Hf$_4$NbMoC$_2$N$_4$ (space group P1, #1) by r²SCAN+SOC (remark: doubtful: it includes the strain energy of another functional's geometry) => mixing energy relative to Hf$_4$NbMoN$_6$ and Hf$_4$NbMoC$_6$ in the Amm2 structure -9.388 meV/atom